gas-phase H⁻ elimination from HSCH₂CH₂SH⁻ (a complex of weakly interacting fragments) to form HSCH₂CH₂S, parent molecule: 1,2-ethanedithiol by ωB97M-V//ωB97X-D3(BJ) (remark: not checked against measurements; the ion is at best metastable) => E_diss at 0 K 2.64 eV
the gas-phase dissociation NiHI⁺ (rearranged) → NiI⁺ + H by ωB97M-V//ωB97X-D3(BJ) (remark: not checked against measurements; a ground state's spin is unsure) => E_diss at 0 K 2.75 eV
CHClI⁺ → CHI⁺ + Cl (gas phase) by ωB97M-V//ωB97X-D3(BJ) (remark: not checked against measurements) => E_diss at 0 K 4.38 eV
gas-phase dissociation ZrCp2Cl⁺ → ZrCp2 + Cl⁺ by ωB97M-V//ωB97X-D3(BJ) (remark: not checked against measurements) => E_diss at 0 K 12.15 eV
the gas-phase dissociation GaH2(NEt2)⁺ → GaH2⁺ + NEt2 by ωB97M-V//ωB97X-D3(BJ) (remark: not checked against measurements) => E_diss at 0 K 2.61 eV
gas-phase dissociation LiH⁺ (in loosely held pieces) → Li⁺ + H by ωB97M-V//ωB97X-D3(BJ) (remark: not checked against measurements) => E_diss at 0 K 0.08 eV
gas-phase dissociation SnCpMe3⁺ → SnCpMe2 + CH3⁺ by ωB97M-V//ωB97X-D3(BJ) (remark: not checked against measurements) => E_diss at 0 K 5.22 eV
reaction SiH₂(PH₃)⁺(g) → SiH₂(g) + PH₃⁺(g) by ωB97M-V//ωB97X-D3(BJ) (remark: not checked against measurements) => E_diss at 0 K 3.29 eV
gas-phase dissociation GeCl3(OPh)⁺ → GeCl2(OPh) + Cl⁺ by ωB97M-V//ωB97X-D3(BJ) (remark: not checked against measurements) => E_diss at 0 K 8.52 eV
gas-phase unimolecular decomposition of the FeCl(CO)₄ cation to Fe(CO)₄ + Cl⁺ by ωB97M-V//ωB97X-D3(BJ) (remark: not checked against measurements; far from the other functionals; a ground state's spin is unsure) => E_diss at 0 K 8.31 eV
the gas-phase dissociation GeMeF2⁺ → GeF2⁺ + CH3 by ωB97M-V//ωB97X-D3(BJ) (remark: not checked against measurements) => E_diss at 0 K 4.23 eV
the gas-phase dissociation RuCl2Br⁻ → RuClBr + Cl⁻ by ωB97M-V//ωB97X-D3(BJ) (remark: not checked against measurements) => E_diss at 0 K 2.65 eV
gas-phase dissociation SiMe(SH)⁻ → Si(SH) + CH3⁻ by ωB97M-V//ωB97X-D3(BJ) (remark: not checked against measurements) => E_diss at 0 K 3.54 eV
gas-phase dissociation B(NMe2)⁺ → B + NMe2⁺ by ωB97M-V//ωB97X-D3(BJ) (remark: not checked against measurements; a ground state's spin is unsure; the ion is taken intact, though it has a lower isomer) => E_diss at 0 K 5.64 eV
gas-phase dissociation GeCl2(OtBu)⁺ → GeCl(OtBu)⁺ + Cl by ωB97M-V//ωB97X-D3(BJ) (remark: not checked against measurements; the ion is at best metastable) => E_diss at 0 K 3.40 eV
the gas-phase dissociation Te(vinyl)Cl⁺ → Te(vinyl)⁺ + Cl by ωB97M-V//ωB97X-D3(BJ) (remark: not checked against measurements) => E_diss at 0 K 2.64 eV